wurtzite AlN, zinc–hydrogen complex (Zn_Al–H_i), charge +1, spin 1/2, about Cs symmetry, nucleus: N with 3 Al at 1.90 to 1.94 Å and 1 Zn at 2.04 Å, with the most spin by r²SCAN on HSE06 geometries (remark: in a test radical the isotropic part was over 25% off the all-electron value) → isotropic hyperfine parameter A_iso of ¹⁴N 22.3 MHz, axial part b of the ¹⁴N hyperfine interaction (A∥ = a_iso + 2b) 19.4 MHz